4H-SiC (P63mc), As on Si's site next to a vacancy of Si, on the hexagonal site of Si and the quasi-cubic site of Si, net spin 3 μB at charge 0 and 2 μB at charge -1, in a metastable form at charge -1
functional: HISS
remark: the same atoms are lower as another defect; the spin is unsure; this method missed its lab check
acceptor ionization energy (0/−): 2.28 eV
(0/−) level's depth below the conduction band minimum: 1.40 eV

a bilayer of GaSe-type Ga2SeTe (Se-Ga-Ga-Te from the bottom) on GaSe-type Ga2SeTe (Te-Ga-Ga-Se from the bottom) sliding from AbbA BccB to AbbA CaaC stacking, sites lettered from the bottom, anions in capitals
functional: LDA
remark: not checked against measurements; the LDA lacks long-range dispersion
interlayer BE: 9.65 meV/Å²

amorphous Hf0.5Zr0.5O2/amorphous SiO2 heterostructure, Si atom (bonded to 3 O at 1.63 to 1.68 Å and 1 Si at 2.58 Å; 1.4 Å from the defect's centre; 2.0 Å into the amorphous SiO2 from the interface) at an O vacancy (charge 0; 3.1 Å into the amorphous SiO2 from the interface) in a stack
functional: HSE06
remark: one small model of the interface
net charge on Si from ground-state IAO population analysis: 1.32 e

V_O–F complex near the interface of Al2O3 with As-terminated In0.5Ga0.5As(001), in amorphous Al2O3, 1.8 Å from interface 1, where the upper (001) face of In0.5Ga0.5As, terminated by As, meets Al2O3
functional: HISS
remark: one site in one model; not checked against measurements
passivation reaction energy relative to F2 molecules, with the Fermi level at In0.5Ga0.5As midgap (negative if exothermic): -5.53 eV
passivation energy using HF, liberating 1/2 H2, negative when exothermic, with EF at gap centre of In0.5Ga0.5As: -2.49 eV

surface reaction Al(CH2CHCH2)(CH3)_ads → Al(CH3)_ads + CH2CHCH2_ads on NiAl(100), Al termination
functional: RPBE//rev-vdW-DF2
remark: this method puts whole depositions too far uphill
reaction energy E_rxn, non-interacting separate adsorbates: -1.22 eV

B transport along the (10-12)/[1-210] symmetric tilt grain boundary in hexagonal close-packed Ru
functional: r2SCAN
remark: this method missed its lab check
interstitial B migration energy along [1-210]: 0.86 eV
interstitial B migration energy along [10-1-1]: 2.50 eV

GaF3(01-12) slab with one more GaF3 unit, reaction Ga(OCH3)3* → Ga(OCH3)3(g) at the added Ga atom (originally bonded to 6 F), surface unit cell of 2.01 nm²
functional: r2SCAN+rVV10
remark: not checked against measurements
E_des(etch product): 4.50 eV

Si dangling bond (backed by two O and one Si) with added Br near the interface of SiO2 on Si0.75Ge0.25(110) strained to Si, a-SiO2 side of interface 1, d = 1.4 Å
functional: HISS
remark: one site in one model; the site was built around H, so may be tight; a lower structure may be missing; not checked against measurements
passivation reaction energy relative to Br2 molecules, with the Fermi level at Si0.75Ge0.25 midgap (negative if exothermic): -2.16 eV
passivation energy using HBr, liberating 1/2 H2, negative when exothermic, with EF at gap centre of Si0.75Ge0.25: -1.60 eV

aqueous cleavage of the Si-O bond of Si(OH)3-OC(O)CH3 (a cluster model of deposited SiO2) by F⁻, associative attack at 1 molar etchant, with 3 more water molecules included explicitly
functional: ωB97M-V/SMD//B3LYP-D4
remark: this method missed its lab check
electronic part (gas phase) of the Gibbs activation barrier at 25 °C: -113.6 kJ/mol
contribution of implicit solvation to the free energy of activation at 25 °C: 62.6 kJ/mol
zero-point energy contribution to the Gibbs free energy of activation at 25 °C: 16.0 kJ/mol
thermal enthalpy term in the activation free energy at 25 °C: -4.9 kJ/mol
−TΔS‡ at 25 °C: 66.2 kJ/mol

MoCl5* → MoCl4* + Cl* on Mo-precovered, Si-terminated Mo3Si(110) (17.7 Mo/nm²), 1.35 nm² surface supercell
functional: rev-vdW-DF2
remark: this method missed its lab check on clean surfaces' barriers; a reactant or product has no intact minimum; further bonds break past the saddle
apparent activation energy relative to the gas-phase reactant: -8.06 eV

[Ru(CH2N5)(OH)(H2O)4] in water, octahedral, singlet, ligand bound by 1 ring N; ligand, in any protonation state: 5-aminotetrazolate
functional: ωB97M-V/SMD//B3LYP-D4 with no outer waters
Wiberg bond index between Ru and the ring N of the ligand: 0.51
Wiberg index for the ruthenium–hydroxide bond: 0.46
lowest Ru–O(H2O) WBI: 0.21
maximum Ru–OH₂ Wiberg bond index: 0.28

bare bixbyite In2O3(111), recoil ejection of O from the surface, kick along the outward normal to the O atom, which has 3 O-In bonds to the surface and is outermost, 1.78 nm² cell at 0 K
functional: PBEsol on r2SCAN geometries
remark: not checked against measurements; not converged with the k-mesh
single-point removal energy of neutral O with no geometry optimization: 6.04 eV

amorphous In-Zn oxide (In:Zn = 1:5), O atom (bonded to 1 In and 3 Zn; 1.94 Å from the defect) at interstitial H (charge -1; as a hydroxyl; nearest metals Zn at 2.4 Å, Zn at 2.5 Å, Zn at 2.7 Å, Zn at 2.8 Å and In at 2.8 Å)
functional: r2SCAN
remark: such values missed their lab check; a learned potential made the glass; it may ionize in a larger cell; metals trap two of the electrons, and in HSE06 such forms are almost never as stable as charge +1; includes a lasting rearrangement of the glass
¹⁷O quadrupole coupling C_Q (eQV_zz/h): -1.65 MHz
electric field gradient asymmetry parameter: 0.11

Rh(Me-amd)(CO)2 + Br → Rh(CH3NC(CH2)NCH3)(CO)2 + HBr in the gas phase, Me-amd: N,N'-dimethylacetamidinate
functional: transition-state theory with Eckart tunneling on ωB97M-V//ωB97X-D3(BJ)
remark: not checked against measurements; the pair may be trapped as a complex
log10 k at 100 °C (high-pressure limit, k in cm³ molecule⁻¹ s⁻¹): -19.4
log10 k at 200 °C (high-pressure limit, k in cm³ molecule⁻¹ s⁻¹): -17.9
log10 k at 300 °C (high-pressure limit, k in cm³ molecule⁻¹ s⁻¹): -16.9
log10 k at 400 °C (high-pressure limit, k in cm³ molecule⁻¹ s⁻¹): -16.1

amorphous In-Zn oxide (In:Zn = 1:2), O atom (neighbours Zn at 1.91 Å (which has 4 O), Zn at 1.94 Å (4 O), Zn at 1.97 Å (4 O), Zn at 2.01 Å (4 O)), defect-free, quenched sample 2, 1 eV broadening, energy scale calibrated to ZnO's measured peak
functional: r2SCAN with a full core hole
remark: such values missed their lab check; a learned potential made the glass
O K-edge absorption onset at a cross section of 0.25 Mb: 532.58 eV
centre of gravity of the oxygen K-edge X-ray absorption spectrum over 528–548 eV: 538.89 eV
O K-edge XAS peak position (1st of 2 peaks): 535.3 eV
hν at the 2nd of 2 O K-edge absorption maxima: 544.7 eV

the reaction MoCl4* → MoCl3* + Cl* on Si-terminated Mo5Si3(110)
functional: RPBE//rev-vdW-DF2
remark: this method puts whole depositions too far uphill; a bond is so stretched that an adsorbate may be little more than its pieces
reaction energy E_rxn, non-interacting separate adsorbates: -1.33 eV

alpha-stannous oxide, defect pair of H at an interstitial site and H at an interstitial site, charge +2, C1 symmetry, atom: the defect's H with the shorter distance to its nearest O, with 1 O as neighbours
functional: r2SCAN
remark: the structure may be metastable in r2SCAN
maximum eigenvalue of the atom's 3×3 on-site Hessian block (all other atoms frozen): 39.9 eV/Å²
second-largest eigenvalue of the single-atom Hessian (all other atoms frozen): 3.66 eV/Å²
self-force constant along the softest principal axis with the rest of the lattice frozen: 1.88 eV/Å²
EZP(H) − EZP(D) in the harmonic approximation: 88 meV

PZT 50/50 (R3m, No. 160), Nb substituting for Pb, substitutional site 3a, coordination number 9 with O ligands, mean bond length at the site 2.77 Å
functional: HSE06
remark: a lower state may be missing; less sure for a partly filled d or f shell; a charge may not be stable; the host's gap is unsure
(2+/+) level relative to the valence band maximum: 3.05 eV
(2+/+) level's depth below the conduction band minimum: 0.87 eV
(+/0) level relative to the valence band maximum: 3.15 eV
donor ionization energy (+/0): 0.76 eV

amorphous Ta3N5, one He atom, at one cell's bottleneck, in a ring of 5 Ta and 5 N atoms, centred 1.91 Å from the nearest atom of the undisturbed glass, closest contact He to Ta 2.10 Å, at the transition state
functional: r2SCAN+rVV10
remark: a learned potential made the glass; bonds of the glass change
Bader effective charge of helium: -0.06 e
maximum displacement magnitude among the glass matrix atoms: 0.37 angstrom
glass-network distortion energy ΔE_dist: 0.36 eV

ligand substitution [Ba(H2O)9]²⁺ + HO2⁻ ⇄ [Ba(HO2)(H2O)8]⁺ + H2O in aqueous medium, ligand, in any protonation state: peroxide
functional: PBE0-D3(BJ)/SMD//B3LYP-D4 with 12 explicit outer waters
remark: the same calculation in ωB97M-V/SMD missed its lab check; the method's mean absolute error on like measurements is 3.3 log units
log10 K_assoc at T = 25 °C: 1.0

wurtzite gallium(III) nitride (P63mc, No. 186), defect pair of F at an interstitial site and Al substituting for Ga, charge 0, spin 1/2, about Cs symmetry, nucleus: Ga with 4 N at 1.94 to 1.95 Å, 1.94 Å from the atom with the most spin, mean of 2 alike
functional: r2SCAN on HSE06 geometries
remark: this charge is never the stable one; the isotropic part lacks core polarization; in a test radical the isotropic part was over 25% off the all-electron value
A_iso(⁶⁹Ga): -63.5 MHz
dipolar hyperfine coupling T(⁶⁹Ga) (A∥ = A_iso + 2T): -1.81 MHz

bare Al(111), surface Al atom (bonded to 9 Al, and to Pt of the adsorbate; level with the adsorbate-free surface's top heavy atom) beside reacted Pt(MeCp)Me3 (split into C3H9Pt (on Al) and C6H7 (on Al)), coverage 0.91 per nm²
functional: r2SCAN ΔSCF on r2SCAN+rVV10 geometries
remark: its lab check passed, but had no case like this; other products may be lower
EB(Al 2p3/2) (EF = 0, calibrated to one experimental line): 72.70 eV
Al 2p3/2 BE shift from the substrate signal: 0.05 eV
Al 2p3/2 XPS shift due to initial-state effects, measured from the substrate's own peak: 0.03 eV
final-state relaxation term in BE(Al 2p3/2) − BE(substrate Al 2p3/2): 0.02 eV

amorphous phase of In-Ga-Zn-O with 3:2:1 cation stoichiometry, In atom (bonded to 5 O at 2.11 to 2.21 Å), pristine, quenched model 4
functional: r2SCAN
remark: such values missed their lab check, which had only other elements; a learned potential made the glass; the sign means little, as η is near 1
indium-115 quadrupolar coupling C_Q: 122 MHz
electric field gradient asymmetry parameter: 0.91

a-Zn2SiO4, reaction Zn-O + NH3 → Zn-NH2 + H-O of one molecule with one Zn-O bond, at one 2.01 Å bond picked for a low transition state and for a low product, with the attacked Zn bonded to 4 O, and the leaving O to 1 Si and 2 Zn at angles of 94° and 143° to the bond, with the molecule beside it, before it reacts
functional: r2SCAN+rVV10
remark: a learned potential made the glass; other bonds change too
Zn–O distance for the scissile bond (attacked to departing atom): 2.00 angstrom
Zn–N distance (attacked atom to the molecule's N): 3.45 angstrom
distance between the N of the molecule and the transferred H: 1.03 angstrom
d(O_leaving–H_transferred): 3.69 angstrom

a-SiO2 terminated by OH at an areal density of 4.1 nm⁻², band of the C-H stretch of CH bonded to two C and Hf (5 modes per cell) at the reacting site after the step O-H* + (O)2Hf(C5H5)(NMe2)* → (O)3Hf(C5H5)* + HNMe2 (earlier: HfCp(NMe2)3 binds at O-H and loses NMe2 as HNMe2, then the grafted group loses NMe2 as HNMe2 to another O-H), 1.5 nm² supercell
functional: PBEsol
remark: one small patch, and a learned potential made the glass; the product may have lower forms
mean length of the bonds involved in the stretch: 1.091 angstrom

Hf0.5Zr0.5O2, polar orthorhombic phase (Pca21), (101) film, equibiaxial strain -3%, one SQS realization (Hf16Zr16O64), lowest unconstrained path found for polarization switching in 32 f.u.
functional: r2SCAN+rVV10
volume per cation site at the transition state: 33.15 Å^3
calculated Eg (at the transition state): 4.64 eV

amorphous In-Zn oxide (In:Zn = 1:3), O atom (bonded to 4 Zn; 2.80 Å from the defect) at interstitial H (charge +1; as a hydroxyl; nearest metals Zn at 2.3 Å, Zn at 2.5 Å, Zn at 2.5 Å, Zn at 2.5 Å and In at 2.6 Å)
functional: r2SCAN
remark: such values missed their lab check; a learned potential made the glass
¹⁷O quadrupole coupling C_Q (eQV_zz/h): 1.77 MHz
electric field gradient asymmetry parameter: 0.66

In interstitial in a-HfO2, charge state +3, averaged over cells
functional: HSE06 on r2SCAN geometries
remark: not checked against measurements; a learned potential made the glass; a lower path may be missing
barrier to diffuse 10 Å from its lowest-energy site: 3.73 eV

zircon-type hafnium orthosilicate, defect pair of N substituting for O and N substituting for O, charge -1, spin 1/2, about C1 symmetry, nucleus: O with 1 Si at 1.63 Å and 2 Hf at 2.12 to 2.25 Å, 2.81 Å from the atom with the most spin
functional: HSE06
remark: this charge is never the stable one; the sign means little, as η is near 1
oxygen-17 quadrupole coupling constant (QCC): -2.73 MHz
asymmetry parameter η: 1

reaction H2O2* → 2 OH* on Ir(111) precovered with 1.9 (MeCp) per nm², 1.61 nm² surface supercell
functional: harmonic transition-state theory on r2SCAN+rVV10//rev-vdW-DF2
remark: the same calculation in rev-vdW-DF2 missed its lab check on clean surfaces' barriers; no saddle was found on the path
log10(k1/s⁻¹), forward step, T = 200 °C: 13.0
log10(k1/s⁻¹), forward step, T = 300 °C: 13.1
log10(k1/s⁻¹), forward step, T = 400 °C: 13.1
log10 of the reverse reaction rate per site in s⁻¹ at unit coverages and 300 °C: -10.8

titanium disilicide (Cmcm, No. 63), Zn dissolved, element-rich limits at μi = μi(pure element) or where a vacancy formation energy reaches zero, other compounds neglected
functional: optB86b-vdW on r2SCAN geometries
remark: the same calculation in r2SCAN missed its lab check
Ti-rich equilibrium activation enthalpy of diffusion via V_Si, with its most stable site as the zero of energy: 0.82 eV
activation energy for Si-vacancy-mediated diffusion at equilibrium under Si-rich conditions, referenced to the most stable site: 1.67 eV

a shorted capacitor of polar (Pca21) Hf0.5Zr0.5O2 (001) between N-ended TiN(111) electrodes, 8 cation planes thick, ordered alloy, rock-salt TiN strained to fit the film, abrupt single-domain model, polarization counted from cubic fluorite, with 1/2 O added for each outermost cation at its top interface, polarized toward the top interface
functional: LDA on r2SCAN+rVV10 geometries
remark: not checked against measurements; an electrode reconstructed; an electrode reconstructed in the reference capacitor; includes any change in the interface's reconstruction
excess-oxygen formation energy at the initially stoichiometric interface (uncorrected, chemical potential set by O2 at 0 K): -1.46 eV per O added